DFT results

Crystal	Case	Method	Remark	Result
SiCl4/bixbyite-In2O3(111) (clean surface)	associative (non-dissociative) adsorption at 0.56 nm⁻²	r2SCAN+rVV10	at best metastable, as a reacted form is lower in r2SCAN+rVV10	slab deformation energy 0.01 eV; adsorbate strain energy (distortion/interaction analysis) 0.01 eV; interaction energy between the deformed adsorbate and the deformed surface -0.75 eV; nonlocal correlation contribution to the adsorption energy (dispersion) -0.40 eV; ZPE change on adsorption 0.01 eV; harmonic wavenumber of the highest-frequency adsorbate mode 625 1/cm
monoclinic HfO2	oxygen self-interstitial (O_i), charge -1, spin 1/2, about C1 symmetry, nucleus: Hf with 8 O at 2.05 to 2.32 Å, 2.18 Å from the atom with the most spin	PBEsol on HSE06 geometries	this charge is never the stable one; the isotropic part lacks core polarization	A_iso(¹⁷⁷Hf) -16.3 MHz; ¹⁷⁷Hf anisotropic hyperfine parameter b (A∥ = a + 2b) -0.49 MHz
clean (110) surface of molybdenum	reaction MoCp2H2 → C10H11Mo* + H* (by C-H scission; MoCp2H2 = bis(cyclopentadienyl)dihydridomolybdenum) at a full inhibitor layer of acetic acid (bound by AcOH → C2H3O* + O* + ½ H2; 3.9 per nm²), less one molecule per cell,, slab cell with a surface area of 1.54 nm²	r2SCAN+rVV10	not checked against measurements; a spectator ligand has slipped on or left its metal; no path to this product was searched; the inhibitors move aside, over an unknown barrier	reaction energy from the separated reactants to the adsorbed products -1.35 eV
gaseous GeO2	name: germanium dioxide	r2SCAN-D4//ωB97X-D3(BJ)	this method's mean absolute error is over its lab check's limit	vertical ionization potential 11.70 eV